DFT results

Q: What does DFT-r2SCAN give for Ti4Mn3Fe5 (space group P-6m2)?
A: The volume is 13 Å^3/atom.

Q: What does DFT-r2SCAN give for YHfZr7Al3 (space group P21/m)?
A: The volume is 22 Å^3/atom.

Task: estimate the DFT-r2SCAN result for spinel ZnIn2O4 (space group Fd-3m).
Answer: volume 13 Å^3/atom

Task: estimate the DFT-r2SCAN result for Hf2Os3Ge (space group R-3m).
Answer: volume 16 Å^3/atom